Calculated properties

We ran PBEsol on ordered CsSn<sub>0.5</sub>Ge<sub>0.5</sub>Cl<sub>3</sub> in P4/mmm, No. 123 and found that its volume per atom is 31 Å³/atom. When the (0001) surface of In2S3 in R-3c (11.9 Å film) is calculated with HSE06, the electron affinity (EA) is 5.7 eV. We ran SevenNet-l3i5 (machine-learned potential) on a (0001) slab of geikielite (magnesium titanate) (18.7 Å thick film) and found that its surface energy per unit area is 1.6 J m⁻². We ran PBE+D3 on a (110) slab of zinc chloride (ZnCl<sub>2</sub>) in I-42d, No. 122 (5.8 Å thick film) (remark: doubtful: it includes the strain energy of another functional's geometry) and found that its surface energy per unit area is 0.3 J m⁻². We ran PBEsol on Ta4Nb4C7P in Imm2 and found that its ΔE<sub>f</sub> is -0.3 eV atom⁻¹. When a sheet of Mn2VSbTe5 in P3m1 (1 layer) is calculated with PBE+D3(BJ), the mean nearest-neighbour distance is 2.821 Å, the distance between the outermost atomic planes is 13.54 Å and the cell parameter a is 4.014 Å. When AgCuAl<sub>2</sub> in R3m, No. 160 is calculated with PBEsol, the mean density of states in a window of roughly ±0.4 eV centred on E<sub>F</sub> is 0.320 states/eV per atom. We ran SevenNet-0+D3(BJ) (machine-learned potential) on a neutral S vacancy (site 2 of 3) in Sn4S5Se3 in Cm (24-atom cell, from the pure elements) and found that its formation energy is 1.5 eV.